crystal, method, remark, penetration barrier through the sheet from the landing site [eV]
one C atom on free-standing monolayer 1H-WSe2 with a double Se vacancy spanning both faces at minimum separation, r²SCAN+rVV10, "r2SCAN+rVV10 missed the one such barrier measured; bonds of the sheet break open; only between two bound sites, not for getting free", 0.29
single Sc atom on freestanding 1T-PtSe2 monolayer with two Se vacancies at nearest sites on opposite faces, RPBE on r²SCAN+rVV10 geometries, not checked against measurements; may not be converged; a trap on the path costs more to leave; leaving the opening costs more, 0.23